Calculated properties

* amorphous InGaZnO4 of low density (4.75 g/cm³), O atom (bonded to 2 Ga and 1 Zn at 1.81 to 1.96 Å) (the lower in coupling of 2 such), defect-free, quenched sample 5: DFT (r2SCAN) (remark: such values missed their lab check; a learned potential made the glass; the sign means little, as η is near 1) ¹⁷O quadrupole coupling C_Q (eQV_zz/h) 4.93 MHz, asymmetry ηQ of the quadrupole coupling tensor 0.96
* amorphous In-Ga-Zn oxide (In:Ga:Zn = 4:2:3), O atom (bonded to 1 In and 2 Zn; 3.94 Å from the defect) at an O vacancy (charge 0; the missing O was bonded to 2 In and 2 Zn; nearest metals In at 1.7 Å, In at 2.2 Å, Zn at 2.2 Å, Zn at 2.6 Å and In at 3.4 Å): DFT (r2SCAN) (remark: such values missed their lab check; a learned potential made the glass) ¹⁷O quadrupole coupling C_Q (eQV_zz/h) 4.97 MHz, asymmetry ηQ of the quadrupole coupling tensor 0.32
* amorphous In-Ga-Zn oxide (In:Ga:Zn = 1:3:2), O atom (bonded to 1 Ga and 2 Zn; 2.67 Å from the defect) at an O vacancy holding one H (charge +1; as H on metal; the missing O was bonded to 1 In and 3 Ga; nearest metals Ga at 1.6 Å, Ga at 2.3 Å, In at 2.4 Å, Ga at 2.5 Å and Ga at 3.1 Å): HSE06 on r2SCAN geometries (remark: such values missed their lab check; a learned potential made the glass; the sign means little, as η is near 1) ¹⁷O quadrupole coupling C_Q (eQV_zz/h) -4.31 MHz
* amorphous indium gallium zinc oxide with an atomic ratio of In:Ga:Zn = 2:2:1, O atom (bonded to 1 In, 2 Ga and 1 Zn at 1.93 to 2.43 Å), melt-quench model no. 5, without defects: r2SCAN with semicore states (remark: such values missed their lab check; a learned potential made the glass) ¹⁷O quadrupole coupling C_Q (eQV_zz/h) 2.95 MHz